{"compound": "Ge(111), with one H on each top Ge atom", "system": "etch step (*Ge)2GeF2 + HCl(g) → (*Ge)GeClF2 + *GeH (HCl breaking the Ge-Ge back bond; once the site has reacted with 1 HF), 1.25 nm² cell", "method": "r2SCAN+rVV10", "remark": "this method missed its lab check on barriers", "activation energy Ea with respect to the adsorbed reactant state [eV]": 1.60, "transition-state energy relative to the separated reactants [eV]": 1.28, "ΔE‡_rev [eV]": 1.46}
{"compound": "low-cristobalite SiO2(101) carrying 4.9 single silanol (≡Si–OH) sites per nm²", "system": "etch step (*O)3Si(SH) + HCl(g) → (*O)3SiCl + H2S(g) (HCl replacing SH), 1.63 nm² supercell", "method": "HSE06-D3(BJ)//r2SCAN+rVV10 with a ωB97M-V cluster correction", "remark": "r2SCAN+rVV10 missed its lab check on barriers; a higher saddle may lie on the way; a lower path may exist; the saddle covers only a later part of the step", "activation energy Ea with respect to the adsorbed reactant state [eV]": 1.39, "maximum energy increase from any state to any later state along the reaction path, counting desorption [eV]": 1.39}
{"compound": "(0001) face of beta-Si3N4 carrying 6.0 NH2 and 6.0 NH groups per square nanometer", "system": "etch step (*N)2(*NH)SiH + HF(g) → (*N)2SiHF···*NH2 (HF adding across the Si-N back bond (to *NH)), 1.50 nm² supercell", "method": "HSE06-D3(BJ)//r2SCAN+rVV10", "remark": "r2SCAN+rVV10 missed its lab check on barriers; a higher saddle may lie on the way", "activation energy Ea with respect to the adsorbed reactant state [eV]": 1.22}
{"compound": "otherwise clean Si(001)-2×1 under +1.5% in-plane strain", "system": "reaction SiH2* → SiH* + H* (decomposition of an adsorbed fragment; the group's H moves to a surface Si atom that is two bonds from its site) bridging the two atoms of one dimer (Si and Si), surface cell area 2.44 nm²", "method": "RPBE//r2SCAN+rVV10", "remark": "r2SCAN+rVV10 missed its lab check on barriers; the path was followed in a higher electronic state", "E_act [eV]": 1.05, "backward reaction barrier [eV]": 0.86}